| Compound | Space group | System | Method | Result |
|---|---|---|---|---|
| Hf12CuLi23O36 | No. 5 | - | DFT-r2SCAN | calculated density 6.79 g cm⁻³; ΔE vs. competing phases 15 meV per atom; crystal binding energy relative to isolated atoms 5.99 eV/atom |
| Ga3CdAs3Te | No. 186 | - | DFT-r2SCAN | calculated minimum direct band gap 0.63 eV; calculated band gap in the presence of spin-orbit coupling 0.49 eV |
| Ag8LaTe6 | No. 148 | - | r2SCAN+rVV10 | net magnetization 0.00 μB per atom |
| Fe7O9F3 | No. 146 | - | r2SCAN+U | ΔE_f -1.84 eV/atom |
| V2Hf2Si3(11-1) | No. 14 | - | DFT-r2SCAN | E_vac − E_F 4.03 eV |
| Mg10Y2CaSr3Li2N12 | No. 12 | - | DFT-r2SCAN | bulk elastic modulus 111 GPa |
| Zn2GaO2(BO3) | Pbam | (201) surface | DFT-r2SCAN | surface energy per unit area 0.91 J m⁻² |
| Pt3Ni | No. 123 | - | DFT-r2SCAN | maximum local magnetic moment 1.10 μB; volume magnetization μ_0M 0.41 T; magnitude of the spin polarization at the Fermi level 36 %; energy of the lowest non-ferromagnetic order relative to the ferromagnetic state 21 meV per magnetic atom |
| RhRu7Ge12(102) | No. 81 | - | RPBE | H adsorption energy (RPBE) -0.15 eV; S adsorption energy (RPBE) -0.78 eV; ΔE_H* − ΔE_S* (RPBE) 0.63 eV |
| Zr2Sc4BaGeC4 | No. 11 | - | DFT-r2SCAN | bulk elastic modulus 61 GPa |
| WN18 | No. 147 | - | r2SCAN+rVV10 | ΔE_f 0.55 eV/atom |
| Zr2IrAl3 | R-3m | (0001) surface | DFT-r2SCAN | surface energy per unit area 2.09 J m⁻² |